DFT results

## OsSbP (space group P21/c), (010) surface
DFT (r2SCAN) results
E_surf: 1.50 J/m^2